At the PET-OMat-S (machine-learned potential) level, ZnCd3S4 [#215] (+0.5% biaxial strain in the (001) plane) shows a lowest zone-center optical phonon frequency (negative if imaginary) of 56.54 cm-1. According to SevenNet-0 (machine-learned potential), NbTaLi8K2O10 [#1] (-0.8% biaxial strain in the (010) plane) has a volume of 11.3 Å^3/atom.